DFT results

Within r²SCAN+rVV10, Cu adatom at a close-packed Au(100) step is found to have a shortest distance to an Au atom at the bottom of the step of 2.52 Å, a Bader atomic charge at the step foot of 0.35 e and a Hirshfeld spin moment, absolute value, at the step's foot of 0.00 Bohr magnetons.